At the r2SCAN with half a core hole level, an O atom (of a hydroxyl; neighbours In at 2.14 Å (which has 6 O), In at 2.31 Å (6 O), In at 2.46 Å (6 O); H at 0.977 Å; 0.98 Å from the defect) at interstitial H (charge +1; as a hydroxyl; nearest metals In at 2.6 Å, In at 2.7 Å, In at 2.8 Å, Ga at 2.8 Å and In at 2.9 Å) in non-crystalline In–Ga–Zn oxide with [In]:[Ga]:[Zn] = 3:1:2 (convolved with a 1 eV broadening function, energies calibrated on the observed peak of ZnO) (remark: such values missed their lab check; a learned potential made the glass) shows an O K-edge absorption onset at a cross section of 0.25 Mb of 533.30 eV, a center of gravity of the O K-edge absorption from 528 to 548 eV of 539.62 eV, a photon energy of the 1st of 3 absorption maxima at the oxygen K edge of 534.8 eV, an O K-edge absorption peak energy (2nd of 3 peaks) of 536.5 eV and a hν at O K-edge XAS peak 3 of 3 of 539.5 eV.
According to r2SCAN with a full core hole, an O atom (of a hydroxyl; neighbours Ga at 1.88 Å (which has 4 O), Zn at 1.94 Å (4 O); H at 0.981 Å; 0.98 Å from the defect) at interstitial H (charge +1; as a hydroxyl; nearest metals Zn at 2.3 Å, Zn at 2.3 Å, Ga at 2.4 Å, Zn at 2.5 Å and Ga at 3.0 Å) in a-GaZnO (Ga:Zn = 1:1) (convolved with a 1 eV broadening function, energies calibrated on the observed peak of ZnO) (remark: such values missed their lab check; a learned potential made the glass) has an O K-edge absorption onset at a cross section of 0.25 Mb of 534.08 eV, a center of gravity of the O K-edge absorption from 528 to 548 eV of 539.65 eV, a photon energy of the 1st of 2 absorption maxima at the oxygen K edge of 537.7 eV and an O K-edge absorption peak energy (2nd of 2 peaks) of 546.9 eV.
According to r2SCAN with half a core hole, an O atom (neighbours Ga at 1.81 Å (which has 4 O), In at 2.06 Å (5 O), In at 2.11 Å (6 O); 2.13 Å from the defect) at an O vacancy (charge +2; the missing O was bonded to 1 In, 1 Ga and 1 Zn; nearest metals Ga at 2.4 Å, In at 2.5 Å, Zn at 2.6 Å, Ga at 2.8 Å and Zn at 3.3 Å) in amorphous InGaZnO4 of low density (5.24 g/cm³) (1 eV broadening, energy scale calibrated to ZnO's measured peak) (remark: such values missed their lab check; a learned potential made the glass) has an O K-edge absorption onset at a cross section of 0.25 Mb of 531.97 eV, a center of gravity of the O K-edge absorption from 528 to 548 eV of 538.87 eV, a photon energy of the 1st of 3 absorption maxima at the oxygen K edge of 534.2 eV, an O K-edge absorption peak energy (2nd of 3 peaks) of 536.6 eV and a hν at O K-edge XAS peak 3 of 3 of 540.0 eV.
At the r2SCAN with a full core hole level, an O atom (neighbours Zn at 1.92 Å (which has 4 O), Zn at 1.94 Å (3 O), Zn at 2.05 Å (4 O), In at 2.14 Å (6 O); 2.52 Å from the defect) at an O vacancy (charge 0; the missing O was bonded to 2 In and 2 Zn; nearest metals Zn at 1.7 Å, In at 1.8 Å, In at 2.1 Å, Zn at 2.9 Å and Zn at 3.5 Å) in amorphous In-Zn oxide (In:Zn = 1:2) (1 eV broadening, energy scale calibrated to ZnO's measured peak) (remark: such values missed their lab check; a learned potential made the glass; it may ionize in a larger cell) shows an O K-edge absorption onset at a cross section of 0.25 Mb of 531.92 eV, a center of gravity of the O K-edge absorption from 528 to 548 eV of 538.79 eV, a photon energy of the 1st of 4 absorption maxima at the oxygen K edge of 534.0 eV, an O K-edge absorption peak energy (2nd of 4 peaks) of 537.0 eV, a hν at O K-edge XAS peak 3 of 4 of 539.3 eV and an O K-edge XANES peak energy (peak 4 of 4) of 546.2 eV.
According to LAK with a full core hole on r2SCAN geometries, an O atom (neighbours In at 2.04 Å (which has 5 O), In at 2.12 Å (6 O), In at 2.30 Å (6 O), In at 2.42 Å (6 O)) in a-InZnO (In:Zn = 2:1) (defect-free, melt-quenched sample 2, broadened by 1 eV, energy scale aligned to the experimental peak of ZnO) (remark: such values missed their lab check; a learned potential made the glass) has an O K-edge absorption onset at a cross section of 0.25 Mb of 531.42 eV, a center of gravity of the O K-edge absorption from 528 to 548 eV of 538.28 eV, a photon energy of the 1st of 3 absorption maxima at the oxygen K edge of 533.2 eV, an O K-edge absorption peak energy (2nd of 3 peaks) of 536.8 eV and a hν at O K-edge XAS peak 3 of 3 of 539.1 eV.
According to LAK with a full core hole on r2SCAN geometries, an O atom (neighbours Zn at 1.94 Å (which has 3 O), Zn at 1.97 Å (4 O), Zn at 1.99 Å (3 O), Zn at 2.03 Å (4 O); 2.61 Å from the defect) at an O vacancy (charge 0; the missing O was bonded to 2 In and 2 Zn; nearest metals In at 1.7 Å, Zn at 1.7 Å, In at 2.4 Å, Zn at 2.7 Å and Zn at 3.1 Å) in non-crystalline In–Ga–Zn oxide with [In]:[Ga]:[Zn] = 5:1:6 (convolved with a 1 eV broadening function, energies calibrated on the observed peak of ZnO) (remark: such values missed their lab check; a learned potential made the glass) has an O K-edge absorption onset at a cross section of 0.25 Mb of 531.92 eV, a center of gravity of the O K-edge absorption from 528 to 548 eV of 538.34 eV, a photon energy of the 1st of 3 absorption maxima at the oxygen K edge of 535.0 eV, an O K-edge absorption peak energy (2nd of 3 peaks) of 538.4 eV and a hν at O K-edge XAS peak 3 of 3 of 543.8 eV.
At the r2SCAN with half a core hole level, an O atom (neighbours In at 2.00 Å (which has 4 O), In at 2.03 Å (5 O), In at 2.19 Å (5 O); 3.04 Å from the defect) at an O vacancy (charge +2; the missing O was bonded to 1 In and 2 Zn; nearest metals In at 2.4 Å, Zn at 2.4 Å, Zn at 2.7 Å, In at 3.6 Å and In at 3.7 Å) in amorphous In-Zn oxide (In:Zn = 5:1) (1 eV broadening, energy scale calibrated to ZnO's measured peak) (remark: such values missed their lab check; a learned potential made the glass) shows an O K-edge absorption onset at a cross section of 0.25 Mb of 530.53 eV, a center of gravity of the O K-edge absorption from 528 to 548 eV of 538.40 eV, a photon energy of the 1st of 4 absorption maxima at the oxygen K edge of 534.8 eV, an O K-edge absorption peak energy (2nd of 4 peaks) of 538.7 eV, a hν at O K-edge XAS peak 3 of 4 of 540.7 eV and an O K-edge XANES peak energy (peak 4 of 4) of 545.4 eV.
According to r2SCAN with half a core hole, an O atom (neighbours Ga at 1.85 Å (which has 5 O), Ga at 1.98 Å (5 O), In at 2.23 Å (6 O)) in a-InGaO (In:Ga = 1:2) (defect-free, melt-quenched sample 7, broadened by 1 eV, energy scale aligned to the experimental peak of ZnO) (remark: such values missed their lab check; a learned potential made the glass) has an O K-edge absorption onset at a cross section of 0.25 Mb of 531.81 eV, a center of gravity of the O K-edge absorption from 528 to 548 eV of 539.09 eV, a photon energy of the 1st of 5 absorption maxima at the oxygen K edge of 533.8 eV, an O K-edge absorption peak energy (2nd of 5 peaks) of 535.9 eV, a hν at O K-edge XAS peak 3 of 5 of 538.9 eV and an O K-edge XANES peak energy (peak 4 of 5) of 542.2 eV.
At the r2SCAN with a full core hole level, an O atom (of a hydroxyl; neighbours Ga at 1.88 Å (which has 4 O), Ga at 1.96 Å (5 O); H at 0.982 Å; 0.98 Å from the defect) at interstitial H (charge +1; as a hydroxyl; nearest metals Ga at 2.5 Å, Ga at 2.5 Å, Ga at 2.7 Å, Ga at 2.9 Å and Ga at 3.1 Å) in Ga2O3 in the amorphous state (convolved with a 1 eV broadening function, energies calibrated on the observed peak of ZnO) (remark: such values missed their lab check; a learned potential made the glass) shows an O K-edge absorption onset at a cross section of 0.25 Mb of 534.17 eV, a center of gravity of the O K-edge absorption from 528 to 548 eV of 540.04 eV, a photon energy of the 1st of 4 absorption maxima at the oxygen K edge of 535.5 eV, an O K-edge absorption peak energy (2nd of 4 peaks) of 538.2 eV, a hν at O K-edge XAS peak 3 of 4 of 544.0 eV and an O K-edge XANES peak energy (peak 4 of 4) of 547.2 eV.
According to r2SCAN with half a core hole, an O atom (neighbours Ga at 1.84 Å (which has 4 O), Ga at 1.87 Å (5 O), In at 2.19 Å (5 O)) in amorphous In-Ga-Zn oxide (In:Ga:Zn = 1:4:1) (defect-free, quenched sample 4, 1 eV broadening, energy scale calibrated to ZnO's measured peak) (remark: such values missed their lab check; a learned potential made the glass) has an O K-edge absorption onset at a cross section of 0.25 Mb of 532.25 eV, a center of gravity of the O K-edge absorption from 528 to 548 eV of 539.34 eV, a photon energy of the 1st of 4 absorption maxima at the oxygen K edge of 534.9 eV, an O K-edge absorption peak energy (2nd of 4 peaks) of 537.8 eV, a hν at O K-edge XAS peak 3 of 4 of 541.2 eV and an O K-edge XANES peak energy (peak 4 of 4) of 545.9 eV.
At the LAK with a full core hole on r2SCAN geometries level, the mean spectrum of 8 random O atoms in a-InZnO (In:Zn = 1:5) (defect-free, melt-quenched sample 5, broadened by 1 eV, energy scale aligned to the experimental peak of ZnO) (remark: such values missed their lab check; a learned potential made the glass) shows an O K-edge absorption onset at a cross section of 0.25 Mb of 531.85 eV, a center of gravity of the O K-edge absorption from 528 to 548 eV of 538.45 eV, a photon energy of the 1st of 2 absorption maxima at the oxygen K edge of 534.7 eV and an O K-edge absorption peak energy (2nd of 2 peaks) of 537.3 eV.
At the r2SCAN with half a core hole level, an O atom (of a hydroxyl; neighbours Ga at 1.96 Å (which has 5 O), Ga at 1.97 Å (5 O); H at 1.005 Å; 1.01 Å from the defect) at interstitial H (charge +1; as a hydroxyl; nearest metals Ga at 2.3 Å, Ga at 2.4 Å, Ga at 2.5 Å, Ga at 2.6 Å and Ga at 3.4 Å) in amorphous Ga-Zn oxide (Ga:Zn = 5:1) (1 eV broadening, energy scale calibrated to ZnO's measured peak) (remark: such values missed their lab check; a learned potential made the glass; includes a lasting rearrangement of the glass) shows an O K-edge absorption onset at a cross section of 0.25 Mb of 533.75 eV, a center of gravity of the O K-edge absorption from 528 to 548 eV of 540.56 eV, a photon energy of the 1st of 3 absorption maxima at the oxygen K edge of 535.8 eV, an O K-edge absorption peak energy (2nd of 3 peaks) of 537.3 eV and a hν at O K-edge XAS peak 3 of 3 of 540.8 eV.